Q: What does HSE06 hybrid DFT give for a neutral vacant In site (Va<sub>In</sub>) (site 4 of 5) in In<sub>12</sub>La<sub>3</sub>Mg (P4/mmm, No. 123) (32-atom cell)?
A: The near-Fermi-level density of states (DOS, window half-width ≈ 0.4 eV) is 0.393 states/eV per atom.

Task: estimate the DFT (PBEsol) result for ZnAgRhY<sub>3</sub>Mg<sub>3</sub> (P-6, No. 174).
Answer: near-Fermi-level density of states (DOS, window half-width ≈ 0.4 eV) 0.728 states/eV per atom

Task: estimate the r²SCAN+D3(BJ)-ATM result for a neutral vacant Mg site (Va<sub>Mg</sub>) in Mg<sub>2</sub>BaS<sub>3</sub> (Immm, No. 71) (30-atom cell, from the pure elements).
Answer: energy of formation 5.98 eV

Q: What does r2SCAN meta-GGA give for a neutral vacant B site (Va<sub>B</sub>) in HgB<sub>2</sub>SnO<sub>6</sub> (R-3, No. 148) (40-atom cell, from the pure elements)?
A: The energy of formation is 10.91 eV.